titanium pyrophosphate (TiP2O7) (space group Pa-3), p-type transport | HSE06 + SOC (remark: The holes are so heavy that they may hop rather than move in bands, which the calculation assumes) | maximum PF/τ at 300 K 11 ×10¹⁰ W/(m K² s) | maximum PF/τ at 600 K 11 ×10¹⁰ W/(m K² s) | maximum PF/τ at 900 K 11 ×10¹⁰ W/(m K² s)
BiSb3Te3S3 (space group Cm), holes | r2SCAN + SOC (remark: The undoped crystal's own electrons and holes change the coefficient by 10 μV/K or more up to 10¹⁸ per cm³ at 300 K, up to 10¹⁹ at 600 K and up to 10¹⁹ at 900 K, and the second set's often at heavier doping and lower temperature too. Those values hang on the gap, and on giving electrons and holes the same relaxation time. r2SCAN usually makes a gap too narrow. HSE06 gives these bands a gap of 0.27 eV) | maximum PF/τ at 300 K 12 ×10¹⁰ W/(m K² s) | maximum PF/τ at 600 K 27 ×10¹⁰ W/(m K² s) | maximum PF/τ at 900 K 40 ×10¹⁰ W/(m K² s)
Ge2As2Te5 (space group P-3m1), holes | r2SCAN + SOC (remark: The undoped crystal's own electrons and holes change the coefficient by 10 μV/K or more up to 10¹⁸ per cm³ at 300 K, up to 10¹⁹ at 600 K and up to 10²⁰ at 900 K, and the second set's often at heavier doping and lower temperature too. Those values, of which some even have their sign reversed, hang on the gap, and on giving electrons and holes the same relaxation time. r2SCAN usually makes a gap too narrow. HSE06 gives these bands a gap of 0.37 eV) | highest power factor normalised by the relaxation time at 300 K with a Seebeck coefficient of magnitude no less than 100 microvolts per K 34 ×10¹⁰ W/(m K² s)
Cd1 Cu2 S4 Si1 (space group I-42m), p-type transport | HSE06 + SOC | highest power factor normalised by the relaxation time at 300 K with a Seebeck coefficient of magnitude no less than 100 microvolts per K 24 ×10¹⁰ W/(m K² s)
B4 La5 N9 (space group Pbcm), free carriers (electrons) | HSE06 | maximum PF/τ at 300 K 8.0 ×10¹⁰ W/(m K² s) | maximum PF/τ at 600 K 19 ×10¹⁰ W/(m K² s) | maximum PF/τ at 900 K 25 ×10¹⁰ W/(m K² s)
La2YInO6 (space group P21/c), holes | HSE06 + SOC | maximum PF/τ at 600 K 33 ×10¹⁰ W/(m K² s) | maximum PF/τ at 900 K 36 ×10¹⁰ W/(m K² s)
6R-calcium digermanide (space group R-3m), p-type transport | HSE06 + SOC | maximum PF/τ at 600 K 2.3 ×10¹⁰ W/(m K² s) | maximum PF/τ at 900 K 4.5 ×10¹⁰ W/(m K² s)
As2 Ge3 Se6 (space group R-3m), free carriers (electrons) | HSE06 + SOC | highest power factor normalised by the relaxation time at 300 K with a Seebeck coefficient of magnitude no less than 100 microvolts per K 11 ×10¹⁰ W/(m K² s) | highest power factor normalised by the relaxation time at 600 K with a Seebeck coefficient of magnitude no less than 100 microvolts per K 35 ×10¹⁰ W/(m K² s)
Na2Se2 (space group P63/mmc), electrons | HSE06 + SOC | maximum PF/τ at 900 K 13 ×10¹⁰ W/(m K² s)
zirconium diselenide (ZrSe2) (space group P6_3mc), p-type transport | HSE06 + SOC | highest power factor normalised by the relaxation time at 300 K with a Seebeck coefficient of magnitude no less than 100 microvolts per K 7.4 ×10¹⁰ W/(m K² s)
6H-ZnSe (space group P63mc), holes | HSE06 + SOC | maximum PF/τ at 300 K 5.5 ×10¹⁰ W/(m K² s) | maximum PF/τ at 600 K 13 ×10¹⁰ W/(m K² s) | maximum PF/τ at 900 K 26 ×10¹⁰ W/(m K² s)
W3MoS8 (space group P-6m2), holes | r2SCAN + SOC (remark: The undoped crystal's own electrons and holes change the coefficient by 10 μV/K or more up to 10¹⁸ per cm³ at 900 K, and the second set's often at heavier doping and lower temperature too. Those values hang on the gap, and on giving electrons and holes the same relaxation time. r2SCAN usually makes a gap too narrow) | highest power factor normalised by the relaxation time at 300 K with a Seebeck coefficient of magnitude no less than 100 microvolts per K 2.5 ×10¹⁰ W/(m K² s) | highest power factor normalised by the relaxation time at 600 K with a Seebeck coefficient of magnitude no less than 100 microvolts per K 8.1 ×10¹⁰ W/(m K² s) | highest power factor normalised by the relaxation time at 900 K with a Seebeck coefficient of magnitude no less than 100 microvolts per K 21 ×10¹⁰ W/(m K² s)